Compound; Symmetry; System; Theory; Remark; Result
monoclinic SrCa2GeS4; Cm; wavelength: 580, thickness: 500, diameter: 5, bias: 0, gap: HSE06, bands: semilocal; a photodiode's simulation (drift-diffusion, with HSE06's gap and AMSET on r2SCAN's bands); -; "photodiode 3 dB bandwidth 25.00 GHz; QE (λ = 580 nm) 65 %; bandwidth-efficiency product (BEP) 16.34 GHz; saturation photocurrent density 7444.6 A/cm²"
orthorhombic perovskite lanthanum gallium oxide; -; wavelength: 193, thickness: 2000, diameter: 80, bias: 5, gap: HSE06, bands: semilocal, shift: 0.55; a photodiode's simulation (drift-diffusion from r2SCAN and HSE06, with an input set by hand); with an input set by hand; "photodiode 3 dB bandwidth 3.91 GHz; QE (λ = 193 nm) 100 %; bandwidth-efficiency product (BEP) 3.91 GHz; saturation photocurrent density 1070.1 A/cm²"
tetragonal MgInAlTe4; I-4; wavelength: 430, thickness: 400, diameter: 20, bias: 0.8, gap: HSE06, bands: semilocal; a photodiode's simulation (drift-diffusion, with HSE06's gap and AMSET on r2SCAN's bands); -; "photodiode 3 dB bandwidth 27.08 GHz; QE (λ = 430 nm) 100 %; bandwidth-efficiency product (BEP) 27.08 GHz; saturation photocurrent density 3221.0 A/cm²"
orthorhombic Ba2GeP2N6; C2221; wavelength: 248, thickness: 2000, diameter: 50, bias: 3, gap: HSE06, bands: semilocal; a photodiode's simulation (drift-diffusion, with HSE06's gap and AMSET on r2SCAN's bands); -; "photodiode 3 dB bandwidth 0.60 GHz; QE (λ = 248 nm) 100 %; bandwidth-efficiency product (BEP) 0.60 GHz; saturation photocurrent density 58.9 A/cm²"
monoclinic Pd2P3S; C2/c; wavelength: 630, thickness: 600, diameter: 10, bias: 0.5, gap: HSE06, bands: semilocal; a photodiode's simulation (drift-diffusion, with HSE06's gap and AMSET on r2SCAN's bands); -; "photodiode 3 dB bandwidth 29.27 GHz; QE (λ = 630 nm) 100 %; bandwidth-efficiency product (BEP) 29.15 GHz; saturation photocurrent density 4811.8 A/cm²"
orthorhombic Sc3InO6; Ibca; wavelength: 193, thickness: 1200, diameter: 40, bias: 3, gap: HSE06, bands: semilocal; a photodiode's simulation (drift-diffusion, with HSE06's gap and AMSET on r2SCAN's bands); -; "photodiode 3 dB bandwidth 14.69 GHz; QE (λ = 193 nm) 100 %; bandwidth-efficiency product (BEP) 14.69 GHz; saturation photocurrent density 2600.3 A/cm²"